Ni3Pt (Pm-3m), on the lattice of Ni3Fe; DFT (LDA) (remark: doubtful); Fermi velocity averaged over the Fermi surface 2.385 10⁵ m/s